Calculated properties

Formula & Symmetry & System & Functional & Remark & Result & expt. \\
\hline
TeAsBr & C2/m & - & MGGAC & - & reciprocal of the direction-averaged inverse hole effective mass 0.711 mₑ & - \\
monoclinic C8H8I4 & P21/c & lattice parameters set to C8H8Br4 values & r2SCAN+D3(BJ) & - & reciprocal of the direction-averaged inverse hole effective mass 0.934 mₑ & - \\
monoclinic C6H6S6 & P21/c & under uniaxial strain of +2.4% in the [010] direction & r2SCAN+D3(BJ) & - & reciprocal of the direction-averaged inverse hole effective mass 3.829 mₑ & - \\
trigonal Pb2I3Br & P-3m1 & lattice parameters set to Ba2I3Br values & DFT (LDA) & doubtful & reciprocal of the direction-averaged inverse hole effective mass 0.925 mₑ & - \\
wurtzite CdSe & P63mc & strained +6.75% in shear between [0001] and [11-20] & DFT (r2SCAN) & - & reciprocal of the direction-averaged inverse hole effective mass 0.275 mₑ; energy relative to the unstrained structure 5.262 meV per atom; σ_shear 0.865 GPa & unstrained CdSe (P63mc): hole mass = 0.6 m_e (density-of-states) \\
orthorhombic CdHgZn2Te4 & Amm2 & 46% unlike-species pairs, Cm ordering & DFT-PBEsol & - & reciprocal of the direction-averaged inverse hole effective mass 0.111 mₑ; energy per atom referenced to the Pm-ordered phase with 46% unlike pairs 6.077 meV per atom & - \\
rhombohedral LuSiO & R-3m & - & vdW-DF2 & - & reciprocal of the direction-averaged inverse hole effective mass 0.586 mₑ & - \\
monoclinic Al2Si2O7 & P21/c & - & vdW-DF-cx & doubtful & reciprocal of the direction-averaged inverse hole effective mass 3.024 mₑ & - \\
rhombohedral Lu2MoWN6 & R3 & - & DFT-PBEsol & doubtful & reciprocal of the direction-averaged inverse hole effective mass 0.916 mₑ & - \\
Li2HgSiS2Se2 & Fmm2 & - & DFT-PBEsol & doubtful & reciprocal of the direction-averaged inverse hole effective mass 0.972 mₑ & - \\
Cd3ZnS2Te2 & Pmm2 & - & DFT (r2SCAN) & - & reciprocal of the direction-averaged inverse hole effective mass 0.268 mₑ & - \\
tetragonal PbGeSi4N8 & I-4 & strained +1.5% in shear between [100] and [001] & DFT (r2SCAN) & doubtful & reciprocal of the direction-averaged inverse hole effective mass 1.456 mₑ & - \\
orthorhombic TiSn3O8 & Immm & biaxially strained by +2% in the (001) plane, cell otherwise fixed & DFT-PBEsol & - & reciprocal of the direction-averaged inverse hole effective mass 1.603 mₑ; energy relative to the unstrained structure 14.70 meV per atom; direction-averaged in-plane stress σip (positive for tension) 9.973 GPa & - \\
KRb3Li4Te4 & I4mm & -1% biaxial strain in the (001) plane & HISS & doubtful & reciprocal of the direction-averaged inverse hole effective mass 0.777 mₑ & - \\
trigonal Na2BeGeP2 & P3m1 & - & DFT-PBEsol & - & reciprocal of the direction-averaged inverse hole effective mass 0.663 mₑ; VRH shear modulus G 24.77 GPa; VRH Young's modulus 63.20 GPa; elastic constant C11 138.7 GPa; elastic constant C12 32.85 GPa & - \\
trigonal RaBi2O6 & P-31m & lattice parameters set to RaSb2O6 values & TASK & - & reciprocal of the direction-averaged inverse hole effective mass 2.143 mₑ & - \\